DFT results

crystal & space group & system & theory & remark & result \\
\hline
rhombohedral BaTiO3 & R3m & +4.5% biaxial strain in the (0001) plane, other dimensions held & rigid-ion Morse (force field) & doubtful & energy difference ΔE with respect to the unstrained lattice 58.80 meV atom⁻¹; mean in-plane stress (negative in compression) 14.68 GPa \\
Ag2K2SeTe & P4mm, no. 99 & +1.6% uniaxial strain along [001] & PBEsol & - & energy difference ΔE with respect to the unstrained lattice 0.582 meV atom⁻¹; uniaxial stress (tension positive) 0.440 GPa \\
InCuC2O6 & R-3, no. 148 & +2.25% biaxial strain in the (0001) plane, other dimensions held & SevenNet-l3i5 (machine-learned potential) & - & energy difference ΔE with respect to the unstrained lattice 8.218 meV atom⁻¹; mean in-plane stress (negative in compression) 5.056 GPa \\
HgBa2Ca2Cu3O8 & P4/mmm & +1% biaxial strain in the (001) plane & PET-OMAD-S (machine-learned potential) & - & energy difference ΔE with respect to the unstrained lattice 2.435 meV atom⁻¹; mean in-plane stress (negative in compression) 2.615 GPa \\
ZrTi3Si4 & Pm & -1.2% uniaxial strain along [100] & PET-OMAD-S (machine-learned potential) & - & energy difference ΔE with respect to the unstrained lattice 1.863 meV atom⁻¹; uniaxial stress (tension positive) -3.288 GPa \\
Ag2TeO3 & C2/m & -1% uniaxial strain along [100] & PBEsol & - & energy difference ΔE with respect to the unstrained lattice 0.190 meV atom⁻¹; uniaxial stress (tension positive) -0.272 GPa \\
beta-V2Mn2O7 & C2/m, no. 12 & +2.4% uniaxial strain along [010] & MACE-MPA-0 (machine-learned potential) & - & energy difference ΔE with respect to the unstrained lattice 2.032 meV atom⁻¹; uniaxial stress (tension positive) 1.908 GPa \\
β-Si3N4 & P6_3/m, no. 176 & +1% uniaxial strain along [0001] & LDA & - & energy difference ΔE with respect to the unstrained lattice 1.624 meV atom⁻¹; uniaxial stress (tension positive) 4.984 GPa \\
Ta2AgLaO7 & I-4m2, no. 119 & -2% uniaxial strain along [110] & PBEsol & - & energy difference ΔE with respect to the unstrained lattice 2.955 meV atom⁻¹; uniaxial stress (tension positive) -3.243 GPa \\
zinc-blende CdTe & F-43m, no. 216 & +4.5% shear strain between [110] and [001] & PBE+D3(BJ) & - & energy difference ΔE with respect to the unstrained lattice 4.053 meV atom⁻¹; τ 0.843 GPa \\
Li3SbNi2O6 & C2/c, no. 15 & +0.75% biaxial strain in the (100) plane & PET-OMat-S (machine-learned potential) & - & energy difference ΔE with respect to the unstrained lattice 1.004 meV atom⁻¹; mean in-plane stress (negative in compression) 2.142 GPa \\
B6P & R-3m, no. 166 & +2% biaxial strain in the (10-10) plane & CHGNet 0.3.0 (machine-learned potential) & - & energy difference ΔE with respect to the unstrained lattice 4.158 meV atom⁻¹; mean in-plane stress (negative in compression) 3.490 GPa \\
TiZrBa2O6 & P4/mmm, no. 123 & +2% uniaxial strain along [001], other dimensions held & PBEsol & - & energy difference ΔE with respect to the unstrained lattice 4.678 meV atom⁻¹; uniaxial stress (tension positive) 5.731 GPa \\
ZnSnO3 & C2/m & +1.5% uniaxial strain along [001] & PET-OMat-S (machine-learned potential) & - & energy difference ΔE with respect to the unstrained lattice 1.064 meV atom⁻¹; uniaxial stress (tension positive) 1.813 GPa \\
SnCsBr2I & Amm2, no. 38 & -1% uniaxial strain along [001] & PET-MAD-S 1.6 (machine-learned potential) & - & energy difference ΔE with respect to the unstrained lattice 0.310 meV atom⁻¹; uniaxial stress (tension positive) -0.239 GPa \\
GaInSSe & P3m1, no. 156 & +2.4% biaxial strain in the (0001) plane & MACE-MPA-0+D3(BJ) (machine-learned potential) & - & energy difference ΔE with respect to the unstrained lattice 9.266 meV atom⁻¹; mean in-plane stress (negative in compression) 2.299 GPa \\